moganite (SiO2), O monovacancy (V(O)), Wyckoff position 8f (0.21, 0.43, 0.69), at the chemical potential limit most favorable to the defect; r²SCAN with HSE06 band edges (remark: further charges may be stable); energy of formation for net charge 0 with the electron chemical potential at the VBM: 1.14 eV